Computed values

[r²SCAN+D3] NbS2I2 (C2/m): calculated Kane energy parameter of the lowest vertical band-to-band transition = 0.00 eV
[r²SCAN+rVV10] Ruddlesden–Popper Cs2SnI4: net spin moment = 0.00 μ_B/atom